Simulation summary

compound & symmetry & system & method & remark & result \\
\hline
Mn2B & I4/mcm, #140 & +3% biaxial strain parallel to (001) & DFT (LDA) & - & density of states within about 0.2 eV of the Fermi energy 0.790 states/eV per atom \\
Zn4HgS3Se2 & Imm2, #44 & -1.2% biaxial strain parallel to (100) & PET-OMat-S (machine-learned potential) & - & volume per atom 22.5 Å^3/atom \\
Ga2Pt2ScAl & P-3m1, #164 & using the MgScPt2Ga2 cell parameters & HSEsol & - & calculated energy gap 0.00 eV \\
Pt2Fe2Zr4SbAs3 & C2, #5 & -4.5% biaxial strain parallel to (100) & DFT-HSE06 & - & calculated smallest valence-to-conduction band gap at the same k-point 1.917 eV \\
VZrCN & R3m & +0.5% uniaxial strain along [0001] & DFT-r2SCAN & - & lattice constant a 3.115 Å; cell length c 15.24 Å; density 6.538 g/cm3; mean nearest-neighbour distance 2.163 Å; shortest V–neighbor distance in the first coordination shell 2.106 Å; distance from vanadium to the furthest atom in its first coordination sphere 2.177 Å \\
NbMo4 & I4/m, #87 & - & PET-OMat-S (machine-learned potential) & - & VRH shear modulus G 96.39 GPa; VRH Young's modulus 254.2 GPa; elastic constant C11 373.9 GPa; elastic constant C12 179.8 GPa; elastic constant C13 146.4 GPa; elastic constant C33 410.2 GPa \\
NiPt4Fe4 & I4/mmm, #139 & at 8 GPa & DFT-PBEsol & - & calculated energy gap 0.00 eV \\
MoWO6 & R3m, #160 & -1% biaxial strain parallel to (0001) & DFT-r2SCAN & doubtful & mh* (harmonic average over directions) 1.652 m_e \\
MnCoAl2 & P4/mmm & - & PBEsol+DMFT & - & calculated energy gap 0.00 eV \\
Pt7CoGe4 & Pm, #6 & +1% biaxial strain parallel to (001) & DFT-PBEsol & - & lattice constant a 5.713 Å; b-axis length 4.040 Å; cell length c 7.692 Å; density 16.04 g/cm3; mean nearest-neighbour distance 2.467 Å; shortest Pt–neighbor distance in the first coordination shell 2.429 Å \\
Ga7NP3As3 & R3m & - & DFT-r2SCAN & - & volume per atom 20.0 Å^3/atom \\
MgMoF6 & P-31c & - & DFT-PBEsol & - & ΔEf -2.81 eV atom⁻¹ \\
Ga2In2SSe3 & Pm, #6 & -3.6% biaxial strain parallel to (001) & rev-vdW-DF2 & - & volume per atom 25.2 Å^3/atom \\
Al6P4SbAs & C222 & - & PET-OMAD-S (machine-learned potential) & - & VRH shear modulus G 37.23 GPa; VRH Young's modulus 95.54 GPa; Voigt-Reuss-Hill Poisson ratio ν_VRH 0.283; empirical-model Hv 5.622 GPa; polycrystalline longitudinal elastic wave velocity vl 6.384 km s⁻¹; polycrystalline transverse sound velocity 3.512 km s⁻¹ \\
GaAlSe2 & I4/mcm & - & PET-MAD-S 1.6 (machine-learned potential) & without LO-TO splitting & highest-frequency Γ mode without LO–TO splitting 420 1/cm \\
Sc2GeO5 & C2/c, #15 & [010] axis strained uniaxially by +2% & DFT-PBEsol & - & effective mass of electrons 0.76 m_e \\
Sn3AuPd12 & P4/mmm, #123 & under uniaxial strain of +2% in the [001] direction, other dimensions fixed & SOGGA & - & density of states within about 0.4 eV of the Fermi energy 0.749 states/eV per atom; E_strained − E_unstrained 4.307 meV atom⁻¹; σ (uniaxial, tension positive) 4.520 GPa \\
Mg3Cd2Zn3O8 & Cm & at 12 GPa & DFT (LDA) & - & mh* (harmonic average over directions) 0.766 m_e \\
GaCuCl4 & I-4, #82 & - & DFT-r2SCAN & - & calculated energy gap 2.40 eV \\
ZrGeSi2O8 & Pm & - & DFT-PBEsol & - & calculated smallest valence-to-conduction band gap at the same k-point 1.527 eV \\
Bi3Ni2MnS6 & C2/m, #12 & - & DFT-HSE06 & - & calculated energy gap 0.00 eV \\
Co3CdO4 & R-3m, #166 & - & DFT-HSE06 & - & net magnetization 0.00 μ_B/atom \\
Cu2AgFrS2 & C2/m, #12 & C2/m site ordering, fraction of unlike pairs = 67% & DFT-r2SCAN & - & lattice constant a 9.882 Å; b-axis length 5.355 Å; cell length c 6.721 Å; density 4.876 g/cm3; mean nearest-neighbour distance 2.446 Å \\
MnGe2 & P4/mmm, #123 & ferromagnetic (001) sheets with alternating magnetization & DFT-r2SCAN & - & volume per atom 16.3 Å^3/atom \\
ZrGeO4 & R-3m, #166 & - & r2SCAN+rVV10 & doubtful: it includes the strain energy of another functional's geometry & ΔEf -2.45 eV atom⁻¹ \\
Ge2SnTe4 & C2/m & - & MS2 & - & density of states within about 0.2 eV of the Fermi energy 0.401 states/eV per atom \\
Ga4BPAs4 & Imm2, #44 & +2% biaxial strain parallel to (100) & LAK & - & E_strained − E_unstrained 9.982 meV atom⁻¹; average of the two in-plane principal stresses (tension taken as positive) 3.479 GPa \\
NiPdScLi & F-43m, #216 & using the MgScPdNi cell parameters & DFT-r2SCAN & - & density of states within about 0.2 eV of the Fermi energy 0.512 states/eV per atom; average vF 4.940 10⁵ m/s; largest atomic spin magnetic moment 0.001 μ_B \\
AsSO & I4/mmm, #139 & - & DFT-PBEsol & - & density of states within about 0.2 eV of the Fermi energy 0.097 states/eV per atom \\
TiPbO3 & R3c, #161 & - & DSH & - & median of the optical transition energies 7.783 eV \\
PdTa2S6 & C2/m, #12 & -0.75% biaxial strain parallel to (001) & HSE06+D3(BJ) & doubtful & calculated smallest valence-to-conduction band gap at the same k-point 0.554 eV \\
ZnHgPb2Se4 & Pmmm, #47 & - & WC & - & density of states within about 0.2 eV of the Fermi energy 0.333 states/eV per atom \\